Crystal  Space group  Functional  Remark  CBM effective mass [mₑ]
AsO6Y3  R-3, rhombohedral  vdW-DF2  doubtful  5.01